First-principles data

Calculations on IrMg/Al₂O₃ with r2SCAN (remark: a learned potential made the glass) yield a work function of the parted electrode of 3.266 eV and a unrelaxed work of separation of 2.118 J/m².
With r2SCAN, we obtain for NiGe(212)/Ge(001) interface with interstitial F (1.55×10¹⁴ per cm²) (remark: another sort of site lies lower; the Fermi level reaches a band edge; an idealized interface; this method failed its lab check) an electron barrier of 0.38 eV and a hole barrier of -0.02 eV.
Calculations on the Bi-on-N substitutional defect at the interface of In₀.₂₅Ga₀.₇₅N on (0001)-oriented GaN (2.85×10¹⁴ per cm²) with r2SCAN yield a segregation energy (from the interior of GaN) of -0.70 eV, a segregation energy (from the interior of In0.25Ga0.75N) of -0.09 eV and a partition energy (inside In0.25Ga0.75N less inside GaN) of -0.61 eV.
Calculations on F interstitial at the B-type NiSi₂(111)/Si(111) interface (1.95×10¹⁴ per cm²) with HSE06 (remark: another sort of site lies lower; an idealized interface; the same calculation in r2SCAN failed its lab check) yield a segregation energy (from the interior of Si) of -0.80 eV, a segregation energy (from the interior of NiSi2) of -2.06 eV, a partition energy (inside NiSi2 less inside Si) of 1.26 eV and a shift of the electron barrier (doped less clean) of -0.62 eV.
With r2SCAN+rVV10, we obtain for cubic YMg(110) on an orthorhombic AlGaN₂(100) [wurtzite (11-20)] substrate a shortest distance across of 2.24 Å and an interface dipole of -0.77 eV.
Calculations on P63cm GdInO3(11-20) on P-4m2 Ga2AsP(100) [zincblende (110)] with r2SCAN+rVV10 yield a work of separation of 1.00 J/m², a shortest distance across of 1.90 Å and an interface dipole of -0.99 eV.
Calculations on cubic YNi₂(111) on a rhombohedral Ba₃P₂O₈(0001) substrate with r2SCAN+rVV10 (remark: this method failed a lab check: work of separation) yield a work of separation of 0.76 J/m².
With r2SCAN+rVV10, we obtain for P4/nmm CuMnAs(001) on P4/nmm Bi2OS2(001) (remark: this method failed a lab check: work of separation) a work of separation of 1.42 J/m².